Simulation summary

compound; case; method; remark; result
oxygen-vacancy–sulfur complex near the amorphous SiO2/amorphous InGaZnO4 interface (model no. 2); distance from interface 2 into the amorphous InGaZnO4: 1.3 Å; HSE06; "one site in one model; the glass itself may hold the carrier; the passivant doesn't stay bonded at the defect; includes a wider rearrangement of the stack; an unsure charge correction; its depth differs with its charge; this method missed its lab check"; transition level above valence band of amorphous InGaZnO4 (+6/+4) 1.84 eV
missing O atom with N added, near the boundary of amorphous Al2O3 on amorphous InGaZnO4; distance from interface 2 into the amorphous InGaZnO4: 0.7 Å; HISS; "one site in one model; a metastable level in HSE06; the passivant doesn't stay bonded at the defect; includes a wider rearrangement of the stack; an unsure charge correction; its depth differs with its charge; the same calculation in HSE06 missed its lab check"; transition level above valence band of amorphous InGaZnO4 (+5/+4) 2.23 eV